formula & symmetry & system & functional & result \\
\hline
Ru2 Ta2 W1 & I4mm & on the lattice of Ta2WMo2 & HSE06 & density of states within about 0.2 eV of the Fermi level 0.809 states/eV per atom \\
C4 Ta1 V2 W1 & Pmm2 & - & r²SCAN & density of states within about 0.2 eV of the Fermi level 0.456 states/eV per atom \\
Co3 N1 Pt1 & Pm-3m & +1% biaxial strain in the (001) plane & r2SCAN+rVV10 & density of states within about 0.2 eV of the Fermi level 0.772 states/eV per atom; spin polarisation near the Fermi level -80.26 %; largest spin moment on one atom 1.802 μB \\
Ga1 La1 Pd2 & R-3m & - & r²SCAN & density of states within about 0.2 eV of the Fermi level 0.549 states/eV per atom; mean Fermi velocity 5.542 10⁵ m/s \\
Fe1 Ga2 Si1 & P63/mmc & -3.6% biaxial strain in the (0001) plane, other dimensions held & vdW-DF3-opt1 & density of states within about 0.2 eV of the Fermi level 0.401 states/eV per atom; energy relative to the unstrained cell 46.87 meV/atom; mean in-plane stress, positive in tension -16.34 GPa \\
FeRh2In & P4/mmm & -4.5% uniaxial strain along [100], other dimensions held & N12 & density of states within about 0.2 eV of the Fermi level 0.900 states/eV per atom; mean Fermi velocity 2.248 10⁵ m/s; spin polarisation near the Fermi level -72.97 %; largest spin moment on one atom 2.972 μB; energy relative to the unstrained cell 22.77 meV/atom; uniaxial stress, positive in tension -10.95 GPa \\
Co1 P1 Ti4 & I422 & - & r²SCAN & density of states within about 0.2 eV of the Fermi level 1.230 states/eV per atom; Drude plasma energy (mean over directions) 2.634 eV; Drude plasma energy (in the basal plane) 2.499 eV; Drude plasma energy (along c) 2.886 eV; resistivity times mean free path, ρλ (mean over directions) 12.72 10⁻¹⁶ Ω m²; resistivity times mean free path, ρλ (in the basal plane) 12.95 10⁻¹⁶ Ω m² \\
TiHfTaGe6 & P2 & at 3 GPa & HSE06 & density of states within about 0.2 eV of the Fermi level 0.234 states/eV per atom \\